Calculated properties

An O atom (bonded to 2 In and 1 Ga; 3.66 Å from the defect) at an O vacancy (charge +2; the missing O was bonded to 1 In, 1 Ga and 1 Zn; nearest metals In at 1.7 Å, Zn at 2.1 Å, Zn at 3.0 Å, Ga at 3.1 Å and Ga at 3.4 Å) in amorphous-phase InGaZnO$_4$ was studied in r2SCAN meta-GGA (remark: such values missed their lab check; a learned potential made the glass; includes a lasting rearrangement of the glass), where its electric quadrupole coupling constant C_Q of the O-17 nucleus equals 5.45 MHz and its EFG tensor asymmetry equals 0.85.